Calculated properties

Formula  Method  r2SCAN electron-phonon coupling strength
Nb₂CAs MAX phase  linear response in r2SCAN  0.44